Computed values

TaNbW₂ [P4/mmm, No. 123], (110) surface plane, 11.3 Å thick | HSEsol+SOC | N(E) within ~0.2 eV of EF 0.644 states/eV per atom
AgAl₃ [P4/nmm, No. 129], (100) surface plane, 10.1 Å thick | HSE06 | N(E) within ~0.2 eV of EF 0.365 states/eV per atom
δ-Al₃Ni₂, (112̄0) surface plane, 6.0 Å thick | LDA (remark: doubtful) | N(E) within ~0.2 eV of EF 0.516 states/eV per atom
WNi₄ [I4/m, No. 87] | r2SCAN | N(E) within ~0.2 eV of EF 0.875 states/eV per atom